Simulation summary

Within RPBE//rev-vdW-DF2, Al(CH3CH(CH2)CH3)2(acac) adsorbed on Al-terminated NiAl(100) (acac: acetylacetonate) (remark: the same calculation in rev-vdW-DF2 missed its lab check on binding energies) is found to have a harmonic free energy of adsorption at 10 Pa (200 °C) of 0.62 eV, a harmonic free energy of adsorption at 10 Pa (300 °C) of 0.97 eV and a harmonic free energy of adsorption at 10 Pa (400 °C) of 1.32 eV.

Within HSE06, Ga on Hf's site near the interface of amorphous HfO2 on amorphous InGaZnO4 (1.7 Å into the amorphous HfO2 from interface 2, at a site bonded to 6 O) (remark: one site in one model; a metastable level; this method missed its lab check) is found to have a vertical level above valence band of amorphous InGaZnO4 (charge 0 to -1) of 3.15 eV, a relaxation energy after the vertical transition (charge 0 to -1) of 1.58 eV, a vertical level above valence band of amorphous InGaZnO4 (charge -1 to 0) of 0.43 eV, a relaxation energy after the vertical transition (charge -1 to 0) of 1.14 eV and a mass-weighted displacement ΔQ between the charge states (0/-1) of 5.0 amu^½ Å.

the 10-cation-layer α-Ga2O3(10-10) slab (corundum, R-3c) in vacuum (hkl in the 5.0 × 5.0 × 13.4 Å cell setting, 7 H2O/67 Å² adsorbed on each face) was studied in r²SCAN+rVV10 (remark: not checked against measurements; some molecules are loosely bound and turn easily; sensitive to the arrangement of H), where its mean cation Bader charge in cation layer 1 (counted from the face with the higher vacuum level) equals 1.98 e, its mean cation Bader charge in cation layer 2 (counted from the face with the higher vacuum level) equals 1.98 e, its mean cation Bader charge in cation layer 3 (counted from the face with the higher vacuum level) equals 1.98 e, its mean cation Bader charge in cation layer 4 (counted from the face with the higher vacuum level) equals 1.98 e, its mean cation Bader charge in cation layer 5 (counted from the face with the higher vacuum level) equals 1.98 e and its mean cation Bader charge in cation layer 6 (counted from the face with the higher vacuum level) equals 1.98 e.

Within PBEsol at r²SCAN's lattice, the complex formed by a Mg atom occupying a Si lattice site and a C-site vacancy in 4H-SiC (4H polytype, charge -1, Cs symmetry, local vibrational mode: the highest of 3, mostly of atoms other than the defect's Mg, in a phonon gap) (remark: its lab check passed, but had no case like this) is found to have a harmonic wavenumber of 690 cm-1.

an additional nickel atom in an amorphous SiOCN matrix containing 11% hydrogen (q = 0, average of the lowest-energy sites of the cells) was studied in r²SCAN (remark: not checked against measurements; the glass is a bond-switching model), where its solution energy (against bulk Ni) equals 1.28 eV and its solution energy (against a free Ni atom) equals -3.31 eV.

Within RPBE at r²SCAN's lattice, the complex formed by a F atom occupying a Te lattice site and a Cd-site vacancy in zinc-blende CdTe (charge -1, Cs symmetry, local vibrational mode: the 2nd highest of 2) is found to have a harmonic wavenumber (64-site cell, one k-point) of 197 cm-1.

Within r²SCAN, an O atom (bonded to 2 Ga and 2 Zn; 3.06 Å from the defect) at an O vacancy (charge +2; the missing O was bonded to 2 Ga and 1 Zn; nearest metals Zn at 1.5 Å, Ga at 2.1 Å, Ga at 2.9 Å, Zn at 3.1 Å and Ga at 3.3 Å) in amorphous Ga-Zn oxide (Ga:Zn = 1:1) (remark: such values missed their lab check; a learned potential made the glass; includes a lasting rearrangement of the glass) is found to have a quadrupole coupling C_Q of ¹⁷O of 2.14 MHz and a field-gradient asymmetry η of 0.65.

Within RPBE on rescaled r²SCAN geometries, C trapped at a vacancy of N in TiAlN2 (space group I4_1/amd, no. 141) (carbon with 3 Al and 3 Ti in its coordination shell) (remark: not checked against measurements) is found to have a binding energy of interstitial C to the vacancy (positive if they attract, without zero-point energy) of 5.93 eV and a binding energy of interstitial C to the vacancy (positive if they attract, with zero-point energy from r2SCAN) of 5.95 eV.

Within PBEsol ΔSCF on r²SCAN+rVV10 geometries, a Cl atom (bonded to Si of the surface; one of 2 alike) of reacted ZrCl4 (split into Cl2Zr (on N and Si) and 2 × Cl (on Si)) on bare β-Si3N4(10-10) (coverage 0.76 per nm²) (remark: its lab check passed, but had no case like this; other products may be lower) is found to have a core-level Cl 2p3/2 binding energy (from the vacuum level of the adsorbate-free surface, calibrated to one measured line) of 205.28 eV.

An Ag atom occupying a Ti lattice site in rutile TiO2 (charge -2, spin 1/2, about C2h symmetry, nucleus: Ti with 6 O at 1.81 to 2.03 Å, 2.95 Å from the atom with the most spin, mean of 2 alike) was studied in r²SCAN on HSE06 geometries (remark: hardly checked against measurements for such a metal; in a test radical the isotropic part was over 25% off the all-electron value), where its isotropic ⁴⁷Ti hyperfine coupling a equals 1.33 MHz and its axial ⁴⁷Ti hyperfine coupling b (A∥ = a + 2b) equals 0.08 MHz.

Within r²SCAN, an Ag atom occupying a Ge lattice site in rutile GeO2 (total magnetic moment 1 μB for q = 0 and 2 μB for q = -1) (remark: such energies were too low in their lab check) is found to have a vertical emission energy if radiative (electron capture at charge 0) of 0.79 eV, a vertical photoionization energy (electron release from charge -1) of 2.37 eV, a vertical emission energy if radiative (hole capture at charge -1) of 0.14 eV and a vertical photoionization energy (hole release from charge 0) of 1.71 eV.

Mo–O bond cleavage in MoO2(OH)-OMoO2OH (a cluster model of MoO3) by OH⁻ in aqueous solution (no further explicit waters, etchant at 1 mol/L, hydrolysis) was studied in ωB97M-V/C-PCM//B3LYP-D4 (remark: this method missed its lab check; the change with temperature is unreliable; the metal has fewer neighbors than in many solids, so may react far more easily than its film; the metal may hold too few waters; with so few waters the barrier may be far off; ωB97M-V's barriers on metals are below measured ones; forms with a further bridge, which can be much lower, were left out), where its log10 of the Eyring rate per bond in s⁻¹ (80 °C, 1 mol/L of etchant) equals 8.8.

A Zr atom (in C9H17N2Zr; bonded to 2 N and 5 C, and to 2 O of the surface) of the adsorbed product of the step O-H* + ZrCp(NMe2)3 → O-Zr(C5H5)(NMe2)2* + HNMe2 on hydroxylated monoclinic HfO2(-111), with 2.3 terminal OH and 2.3 bridging OH per nm² (coverage 0.76 per nm²) was studied in r²SCAN+rVV10 (remark: the product may have lower forms), where its height above the adsorbate-free surface's top heavy atom equals 1.0 Å.

the reaction Al(C2H5)(dmap)* → Al(C2H5)* + dmap* on Al/Cu-terminated θ-CuAl2(101) (dmap: 1-dimethylamino-2-propoxide) was studied in optB88-vdW//rev-vdW-DF2 (remark: the same calculation in rev-vdW-DF2 missed its lab check), where its activation barrier from the adsorbed reactant equals 1.49 eV.

polar orthorhombic (Pca21) Hf0.5Zr0.5O2 with Tb on 18.8% of the cation sites and compensating vacancies on 4.69% of the O sites (stress-free, one quasi-random Hf13Zr13Tb6O61 cell, single domain, axis 1 the long one and 3 along the polarization as counted from fluorite) was studied in r²SCAN (remark: not checked against measurements; the polar phase is strongly distorted; a more distorted form of the stress-free polar phase is lower), where its piezoelectric constant d33 equals -0.7 pm/V, its piezoelectric constant d31 equals 1.6 pm/V, its piezoelectric constant d32 equals -1.5 pm/V, its piezoelectric constant d15 equals 0.9 pm/V, its piezoelectric constant d24 equals 10.4 pm/V and its piezoelectric constant d33,f of a clamped film (along c) equals -0.87 pm/V.

Within DD-r²SCAN, O on As's site in zinc-blende AlAs (space group F-43m) (net spin 0 μB at charge +1 and 1 μB at charge 0) (remark: such values missed their lab check) is found to have a relaxation energy (charge +1, from the geometry of charge 0) of 0.56 eV, a Huang Rhys factor (charge +1, from the geometry of charge 0) of 24, an effective phonon energy (charge +1, along the +1/0 configuration coordinate) of 23 meV, a relaxation energy (charge 0, from the geometry of charge +1) of 0.42 eV, a Huang Rhys factor (charge 0, from the geometry of charge +1) of 16 and an effective phonon energy (charge 0, along the +1/0 configuration coordinate) of 25 meV.

Within rev-vdW-DF2, TiCl4* on Si-terminated C54-TiSi2(111) precovered by I* at 5.9 nm⁻² (lateral cell area: 1.36 nm²) (remark: the layer has a lower arrangement that the search missed) is found to have a net Bader charge on the adsorbate of -0.10 e, a work function change on adsorption of 0.09 eV and a highest harmonic wavenumber of the adsorbate of 483 cm-1.

Within ωB97M-V//ωB97X-D3(BJ), the gas-phase ligand-exchange reaction WHCl4 + BH3 → WH2Cl3 + BH2Cl (remark: not checked against measurements; a structure keeps a stray imaginary mode; strong spin-orbit coupling is left out) is found to have a reaction enthalpy at 298 K of -27.5 kJ/mol, a Gibbs energy of reaction at 100 °C and 1 bar of -37.6 kJ/mol, a Gibbs energy of reaction at 200 °C and 1 bar of -40.3 kJ/mol, a Gibbs energy of reaction at 300 °C and 1 bar of -42.9 kJ/mol and a Gibbs energy of reaction at 400 °C and 1 bar of -45.5 kJ/mol.

Within r²SCAN on HSE06 geometries, the complex formed by a La atom occupying a Zr lattice site and a N atom occupying an O lattice site in baddeleyite (ZrO2) (charge +3, spin 1/2, on the O site with 3 Zr at a mean 2.09 Å, about C1 symmetry, nucleus: La with 6 O at 2.21 to 2.43 Å and 1 N at 3.00 Å, part of the defect, 3.0 Å from the atom with the most spin) is found to have a net spin on the atom (in its Voronoi cell) of -0.001 electrons.

An O atom (bonded to 1 Ga and 2 Zn; 2.55 Å from the defect) at interstitial H (charge +1; as a hydroxyl; nearest metals In at 2.7 Å, In at 2.8 Å, Zn at 2.9 Å, Zn at 2.9 Å and Ga at 3.1 Å) in a-In–Ga–Zn–O with cation ratio In:Ga:Zn = 1:1:2 was studied in LAK on r²SCAN geometries (remark: such values missed their lab check; a learned potential made the glass), where its quadrupole coupling C_Q of ¹⁷O equals 4.79 MHz.

Interstitial Pt in α-Al2O3 (space group R-3c) (net spin 0 μB at charge +2 and 1 μB at charge +1) was studied in DD-r²SCAN (remark: such values missed their lab check), where its vertical emission energy if radiative (electron capture at charge +2) equals 3.28 eV, its vertical photoionization energy (electron release from charge +1) equals 7.41 eV, its vertical emission energy if radiative (hole capture at charge +1) equals 2.74 eV and its vertical photoionization energy (hole release from charge +2) equals 6.87 eV.

C on N's site next to N on O's site in Si2N2O (space group Cmc21) (charge +1, spin 1/2, about C1 symmetry, nucleus: N with 1 C at 1.48 Å and 2 Si at 1.71 to 1.87 Å, part of the defect and with the most spin) was studied in r²SCAN on HSE06 geometries, where its quadrupole coupling eQVzz/h of ¹⁴N equals -3.21 MHz and its net spin on the atom (in its Voronoi cell) equals 0.433 electrons.

Within r²SCAN+rVV10, the reaction Si2Cl6 → SiCl3* + SiCl3* (dissociative adsorption; SiCl3 = trichlorosilyl) on pristine amorphous InGaZnO4 (lateral cell size 1.16 nm²) (remark: one patch of a glass that a learned potential made) is found to have a zero-point correction to the activation barrier (from the adsorbed state) of -0.02 eV, a zero-point correction to the transition-state energy (relative to the separated reactants) of 0.02 eV, a zero-point correction to the adsorption energy before reaction of 0.03 eV and a zero-point correction to the reaction energy (from the separated reactants to the product) of 0.03 eV.

GaN with dual cation substitution by Be (25%) and Si (25%) in the layered-hexagonal (h-BN-type) phase, layers held planar (zero pressure, one Ga24Be12Si12N48 SQS) was studied in HSE06 on r²SCAN+rVV10 geometries (remark: this method missed its lab check), where its computed band gap (counting any defect levels) equals 2.64 eV.

Within transition-state theory on r²SCAN+rVV10, the ligand transfer F* + SOCl2 → Cl* + SOFCl, which hands Cl to a top Mg atom (originally bonded to 5 F) on MgF2(110) surface (A = 1.58 nm² per surface cell) (remark: this method missed its lab check on barriers; a lower path may exist; the products lie above the transition state) is found to have a log10 of the rate of crossing the barrier in s⁻¹ (from the gas at 1 Torr, per free site, 250 °C) of -0.4, a log10 of the rate of crossing the barrier in s⁻¹ (from the gas at 1 Torr, per free site, 350 °C) of -0.2, a log10 of the rate constant of crossing the barrier in s⁻¹ (from the adsorbed state, 150 °C) of -1.2, a log10 of the rate constant of crossing the barrier in s⁻¹ (from the adsorbed state, 250 °C) of 1.5 and a log10 of the rate constant of crossing the barrier in s⁻¹ (from the adsorbed state, 350 °C) of 3.3.

Within LAK on r²SCAN geometries, an O atom (bonded to 4 In; 2.88 Å from the defect) at interstitial H (charge -1; as a hydroxyl; nearest metals In at 2.5 Å, In at 2.5 Å, In at 2.6 Å, In at 2.8 Å and In at 3.2 Å) in amorphous oxide of In and Ga in the atomic ratio 3:1 (remark: such values missed their lab check; a learned potential made the glass; metals trap two of the electrons, and in HSE06 such forms are almost never as stable as charge +1; includes a lasting rearrangement of the glass) is found to have a quadrupole coupling C_Q of ¹⁷O of -1.49 MHz.

Within DD-RSH-CAM, interstitial F in α-SnO (space group P4/nmm) (remark: an unsure finite-size correction; a lower state may be missing; the host's gap may be too wide; this method missed its lab check) is found to have a transition level above valence band (+1/-1) of 0.42 eV.

Within ωB97M-V/SMD//B3LYP-D4, the aqueous-phase oxidation of SiHF-Si at its Si-Si bond (edge site, H-passivated Si10 cluster, (100) model) by H2O2 with F⁻ (nonconcerted oxidation, 3 additional explicit H₂O, 1 M preformed etchant complex) (remark: this method missed its lab check) is found to have a Gibbs energy of the reactant complex relative to the separated reactants (25 °C) of 13.3 kJ/mol, a Gibbs energy of the first intermediate relative to the separated reactants (adduct, 25 °C) of 15.0 kJ/mol, a Gibbs energy of the second transition state relative to the separated reactants (2 H transfers, 25 °C) of 27.5 kJ/mol, a Gibbs energy of the second intermediate relative to the separated reactants (adduct, 25 °C) of 14.0 kJ/mol, a Gibbs energy of the third transition state relative to the separated reactants (2 Si-O bonds form, Si-Si breaks and O-O breaks, 25 °C) of 64.1 kJ/mol and a Gibbs energy of the product complex relative to the separated reactants (25 °C) of -510.5 kJ/mol.

Within HSE06-D3(BJ)//r²SCAN+rVV10, the reaction Si-H* + SiH2(NEt2)2 → Si-NEt2* + SiH3(NEt2) (ligand's swap with surface hydrogen) on Si(100)-(2×1), with one H on each dimer atom (1.18 nm² cell) (remark: crowded by its periodic images; its k-points omit Γ, so the gap may be too wide) is found to have a computed gap of the thin slab with its surface states (at the transition state) of 2.10 eV.

C trapped at a vacancy of B in TiB2 (space group P6/mmm) (C next to 3 B) was studied in r²SCAN+rVV10 on rescaled r²SCAN geometries (remark: not checked against measurements), where its binding energy of interstitial C to the vacancy (positive if they attract, without zero-point energy) equals 8.07 eV and its binding energy of interstitial C to the vacancy (positive if they attract, with zero-point energy from r2SCAN) equals 8.11 eV.

One Ar atom in amorphous SiOₓ with x = 1.5 (modelled as Si44O66) (at one cell's bottleneck, in a ring of 6 Si and 6 O atoms, centred 1.95 Å from the nearest atom of the undisturbed glass, closest contact Ar to O 2.48 Å) was studied in transition-state theory on r²SCAN+rVV10 (remark: not checked against measurements; the glass is a bond-switching model; uncertain by an order of magnitude or more; a real film may be far more permeable), where its log10 of the permeability in mol/(m s Pa) (that cell's, dilute gas, 25 °C) equals -50.2, its log10 of the permeability in mol/(m s Pa) (that cell's, dilute gas, 200 °C) equals -36.9, its log10 of the permeability in mol/(m s Pa) (that cell's, dilute gas, 400 °C) equals -30.1 and its log10 of the permeability in mol/(m s Pa) (that cell's, dilute gas, 900 °C) equals -23.2.

Within RPBE on rescaled r²SCAN geometries, a free-standing 0.64 nm diameter [110] nanowire of ScAl (space group Pm-3m) (8 atoms per repeat, as Al4Sc4) (remark: not checked against measurements) is found to have an excess energy over the bulk crystal (0 K) of 1.061 eV/atom and an excess energy per nominal surface area (0 K) of 1.39 J/m².